Calculated properties

| crystal | symmetry | functional | CBM effective mass [m_0] |
|---|---|---|---|
| Cs4Cd3F10 | I4/mmm | r²SCAN | 0.53 |
| BaAg₂Nb₂O₇ | Imm2 | r²SCAN | 0.77 |